Be4NiO5 (beryllium nickel oxide) (#31) | r2SCAN meta-GGA | density ρ 3.94 g/cm^3 | E_hull (compound itself excluded from the hull) 44 meV/atom | E_coh 5.98 eV/atom
LuCu3O4 (lutetium copper oxide) (#223) | r2SCAN+U | density ρ 8.25 g/cm^3 | E_hull (compound itself excluded from the hull) 128 meV/atom | DOS at E_F 0.22 per eV per atom
Cu8Al4CrGeO14 (Cm) | r2SCAN meta-GGA | density ρ 5.53 g/cm^3 | E_hull (compound itself excluded from the hull) 27 meV/atom | E_coh 5.15 eV/atom
Ba2Mn2O5 (barium manganese oxide) (#40) | r2SCAN meta-GGA | density ρ 5.91 g/cm^3 | E_hull (compound itself excluded from the hull) -21 meV/atom | E_coh 5.34 eV/atom
Bi2SnS5 (bismuth tin sulfide) (#12) | r2SCAN+rVV10 | density ρ 5.93 g/cm^3 | E_hull (compound itself excluded from the hull) 56 meV/atom | E_coh 3.42 eV/atom
Cu4F11H12N3 (#5) | r2SCAN+U | density ρ 3.06 g/cm^3 | E_hull (compound itself excluded from the hull) 28 meV/atom
Be4SnS4 (R3m) | r2SCAN+rVV10 | density ρ 3.26 g/cm^3 | E_hull (compound itself excluded from the hull) 154 meV/atom | E_coh 4.43 eV/atom | DOS at E_F 0.24 per eV per atom
AlNb2N3 (aluminum niobium nitride) (#194) | r2SCAN meta-GGA | density ρ 7.10 g/cm^3 | E_hull (compound itself excluded from the hull) 59 meV/atom | E_coh 6.51 eV/atom | DOS at E_F 0.02 per eV per atom
Al2WN4 (aluminum tungsten nitride) (#91) | r2SCAN meta-GGA | density ρ 6.79 g/cm^3 | E_hull (compound itself excluded from the hull) 190 meV/atom | E_coh 5.84 eV/atom
Ga2S3 (Cmc21) | r2SCAN+rVV10 | density ρ 3.63 g/cm^3 | E_coh 3.86 eV/atom; vs experiment: Ga2S3 (Cc): cohesive energy 3.92 eV per atom (heats of formation); Ga2S3 (β): density 3.63 g/cm³ (300 K)
K2RhO3 (potassium rhodium oxide) (#71) | r2SCAN meta-GGA | density ρ 3.76 g/cm^3 | E_hull (compound itself excluded from the hull) 71 meV/atom | E_coh 3.83 eV/atom | DOS at E_F 0.26 per eV per atom
Cs2ErInBr6 (cesium erbium indium bromide) (#15) | r2SCAN+rVV10 | density ρ 4.61 g/cm^3 | E_hull (compound itself excluded from the hull) 11 meV/atom
ZrTa5C2 (P21/m) | r2SCAN meta-GGA | density ρ 13.59 g/cm^3 | E_hull (compound itself excluded from the hull) 110 meV/atom | E_coh 8.01 eV/atom | DOS at E_F 0.49 per eV per atom
Mg5Si2O8F2 (P21/c) | r2SCAN meta-GGA | density ρ 3.21 g/cm^3 | E_hull (compound itself excluded from the hull) -3 meV/atom | E_coh 5.72 eV/atom; vs experiment: density 3.2 g/cm³ (chondrodite)
H4Hf2O4Ta (#11) | r2SCAN meta-GGA | density ρ 10.55 g/cm^3 | E_hull (compound itself excluded from the hull) 174 meV/atom | E_coh 5.71 eV/atom | DOS at E_F 0.15 per eV per atom
MnAl2Si (manganese aluminum silicide) (#194) | r2SCAN meta-GGA | density ρ 4.17 g/cm^3 | E_hull (compound itself excluded from the hull) 58 meV/atom | E_coh 3.96 eV/atom | DOS at E_F 0.30 per eV per atom
Cu2ZnNiO5 (copper zinc nickel oxide) (#10) | r2SCAN+U | density ρ 6.20 g/cm^3 | E_hull (compound itself excluded from the hull) 47 meV/atom | DOS at E_F 0.13 per eV per atom
intermetallic BaTa3Zn5 (#164) | r2SCAN meta-GGA | density ρ 8.95 g/cm^3 | E_hull (compound itself excluded from the hull) 41 meV/atom | E_coh 3.83 eV/atom | DOS at E_F 0.57 per eV per atom
Ba2Ru2ZnSb4 (barium ruthenium zinc antimonide) (#115) | r2SCAN meta-GGA | density ρ 7.10 g/cm^3 | E_hull (compound itself excluded from the hull) 139 meV/atom | E_coh 3.70 eV/atom | DOS at E_F 0.59 per eV per atom
Nb2VO7 (niobium vanadium oxide) (#8) | r2SCAN+U+rVV10 | density ρ 4.37 g/cm^3 | E_hull (compound itself excluded from the hull) 31 meV/atom
TlRhO3 (thallium rhodium oxide) (#227) | r2SCAN meta-GGA | density ρ 9.13 g/cm^3 | E_hull (compound itself excluded from the hull) 13 meV/atom | E_coh 4.07 eV/atom | DOS at E_F 0.10 per eV per atom
PmTaBr8 (promethium tantalum bromide) (#13) | r2SCAN+rVV10 | density ρ 4.87 g/cm^3 | E_hull (compound itself excluded from the hull) 46 meV/atom
NiHf2O5 (nickel hafnium oxide) (#2) | r2SCAN+U | density ρ 8.84 g/cm^3 | E_hull (compound itself excluded from the hull) 61 meV/atom
Ir6Ge (iridium germanide) (#12) | r2SCAN meta-GGA | density ρ 19.78 g/cm^3 | E_hull (compound itself excluded from the hull) 28 meV/atom | E_coh 6.73 eV/atom | DOS at E_F 0.75 per eV per atom
Th7Hf3O20 (P1) | r2SCAN meta-GGA | density ρ 9.81 g/cm^3 | E_hull (compound itself excluded from the hull) 56 meV/atom | E_coh 7.93 eV/atom
Mn3Ga2Ge (manganese gallium germanide) (#38) | r2SCAN meta-GGA | density ρ 6.43 g/cm^3 | E_hull (compound itself excluded from the hull) 120 meV/atom | E_coh 3.30 eV/atom | DOS at E_F 0.41 per eV per atom
Y4Si7 (yttrium silicide) (#5), NM calculation | r2SCAN meta-GGA | density ρ 4.23 g/cm^3 | E_coh 5.17 eV/atom | DOS at E_F 0.223 per eV per atom
In2IrO6 (indium iridium oxide) (#149) | r2SCAN meta-GGA | density ρ 7.84 g/cm^3 | E_coh 4.46 eV/atom
copper(I) ferrite (CuFeO2) (#110) | r2SCAN+U | density ρ 4.17 g/cm^3 | E_hull (compound itself excluded from the hull) 194 meV/atom; vs experiment: CuFeO2 (delafossite, R-3m): density 5.503 g/cm³ (calculated from lattice constants, X-ray cell)
Ni3ZrO5 (Cm) | r2SCAN+U | density ρ 6.01 g/cm^3 | E_hull (compound itself excluded from the hull) 128 meV/atom
YInN2 (Pnma) | r2SCAN meta-GGA | density ρ 6.96 g/cm^3 | E_hull (compound itself excluded from the hull) 172 meV/atom | E_coh 4.88 eV/atom
Sn4Si (tin silicide) (#76) | r2SCAN meta-GGA | density ρ 5.28 g/cm^3 | E_hull (compound itself excluded from the hull) 75 meV/atom | E_coh 3.47 eV/atom | DOS at E_F 0.00 per eV per atom